Zn_Al point defect close to the interface of amorphous Al₂O₃ on amorphous InGa₃Zn₂O₈, 0.7 Å into the amorphous Al2O3 from interface 1, at a site bonded to 6 O, Fermi level at the VBM of amorphous InGa3Zn2O8, against hcp Zn and fcc Al; HISS (remark: one site in one model; not converged with the cell's size; a hybrid's energy for a metal is a doubtful reference; not checked against measurements); formation energy (charge +1): 5.69 eV